First-principles data

Crystal  System  Theory  Remark  Result
amorphous In-Ga oxide (In:Ga = 1:5)  Ga atom (neighbours O at 1.86, 1.87, 1.88 and 1.92 Å; nearest metal Ga at 3.01 Å; 2.22 Å from the defect) at an O vacancy (charge +1; the missing O was bonded to 1 In and 3 Ga; nearest metals Ga at 1.9 Å, Ga at 2.2 Å, Ga at 2.3 Å, In at 2.5 Å and Ga at 3.4 Å)  r2SCAN  a learned potential made the glass; this form is never the stable one in HSE06  s contribution to the local spin moment in the PAW sphere 0.010 electrons; α minus β p-electron population in the atom's PAW sphere 0.009 electrons; nd↑ − nd↓ in the atom's PAW sphere 0.005 electrons
copper–platinum neutral-atom pair in isolation  lowest electronic state found, classical scattering by the repulsive part of the potential, by centre-of-mass energy  scalar-relativistic MP2  not checked against measurements; less sure, as one determinant describes the pair poorly  momentum-transfer cross section at 100 eV 4.37 Å²
elementary step SiH3OC(CH3)(CHC(CH3)(O))* → SiH2OC(CH3)(CHC(CH3)(O))* + H* over the Mo(110) slab  -  harmonic transition-state theory on RPBE//rev-vdW-DF2  it probably has a faster way to split  base-10 logarithm of the per-site reverse rate constant in s⁻¹ at 300 °C and unit coverages 10.7; base-10 logarithm of the reactive sticking coefficient at 300 °C 0.0
amorphous In-Ga-Zn oxide (In:Ga:Zn = 1:2:1)  O atom (neighbours Ga at 1.89 Å (which has 4 O), Ga at 1.91 Å (5 O), Zn at 2.14 Å (4 O), In at 2.29 Å (6 O)), defect-free, quenched sample 3, 1 eV broadening, energy scale calibrated to ZnO's measured peak  r2SCAN with half a core hole  such values missed their lab check; a learned potential made the glass  onset energy of the oxygen K-edge NEXAFS spectrum at the 0.25 Mb level 532.82 eV; normalized first moment of the O K-edge XAS spectrum over 528–548 eV 539.04 eV; position of the 1st of 4 absorption peaks at the O K edge 535.0 eV; energy position of oxygen K-edge XANES peak 2 of 4 538.7 eV; O K-edge absorption peak energy (3rd of 4 peaks) 540.5 eV; X-ray absorption peak energy Ep (O K edge, 4th of 4 peaks) 543.7 eV
gas-phase DI process e⁻ + ScCl3(C2H4) → 2e⁻ + ScCl3⁺ + C2H4  -  PBE0-D3(BJ)//ωB97X-D3(BJ)  not checked against measurements  thermodynamic energy threshold E_thr at 0 K 11.56 eV
one HF molecule on free-standing single-layer graphene with one N-substituted nanopore (six C atoms of one ring removed, 6 edge C → N)  -  r2SCAN+rVV10  r2SCAN+rVV10 missed its lab check on the few such cases measured; only a gas that has settled in a well meets a barrier  saddle-point energy for passage through the sheet, referenced to the gas phase -0.181 eV
near-interface Sn_In plus H in an a-HfO2/a-In2O3 stack  0.3 Å into the amorphous In2O3 from interface 1  HISS  one site in one model; one charge is only metastable; its depth differs with its charge; the same calculation in HSE06 missed its lab check  trap energy ET − EV for the +2/+1 transition, with respect to the a-In2O3 valence band 4.59 eV
Si substituting for Al at the Σ5 (210)[001] symmetric tilt grain boundary in CsCl-type NiAl  one solute atom per 0.73 nm²  r2SCAN  not checked against measurements; the host has moments that may be an artifact  change in ideal work of separation per segregant atom, Rice-Wang thermodynamic model, segregant at its most favourable site on either fracture surface (negative if embrittling) -0.13 eV; change in the Griffith work of interfacial separation due to the solute (most stable site on either fracture surface) -0.03 J m-2; fracture-surface segregation energy, lowest over the sites of both surfaces, relative to substitutional solute in bulk NiAl (negative = attractive) -0.41 eV